{"compound": "Co8Sb3As", "space_group": "P4mm", "method": "PBEsol", "E_f [eV/atom]": 0.0}
{"compound": "antifluorite Na2S", "space_group": "Fm-3m", "experiment": "formation enthalpy = -372 kJ/mol (cubic, 298 K)", "method": "r²SCAN", "E_f [eV/atom]": -1.3}
{"compound": "GaAlNAs", "space_group": "R3m, no. 160", "method": "r²SCAN+rVV10", "E_f [eV/atom]": -0.2}
{"compound": "LaYAl2O6", "space_group": "P4/mmm", "method": "r²SCAN", "E_f [eV/atom]": -3.6}
{"compound": "ScYGaN3", "space_group": "P3m1, no. 156", "method": "PBE", "E_f [eV/atom]": -1.3}
{"compound": "FeCoPt3Ni3", "space_group": "P-4m2, no. 115", "method": "r²SCAN", "remark": "doubtful: it includes the strain energy of another functional's geometry", "E_f [eV/atom]": -0.2}
{"compound": "Zn2AsI", "space_group": "R-3m, no. 166", "method": "WC", "remark": "doubtful: it includes the strain energy of another functional's geometry", "E_f [eV/atom]": -0.2}
{"compound": "Ge6SeTe5", "space_group": "Cm", "method": "PBEsol", "E_f [eV/atom]": -0.1}